Calculated properties

crystal  method  remark  ΔH_r(T = 298 K) [kJ mol⁻¹]
gas-phase reaction WF4 → WF3 + F  r²SCAN+rVV10//PBE0-D3(BJ)  -  528.2
the gas-phase ligand exchange AlH(CH3)2 + SiH2I2 → AlH(CH3)I + SiH2ICH3  PW6B95-D3(BJ)//ωB97X-D3(BJ)  not checked against measurements  -83.7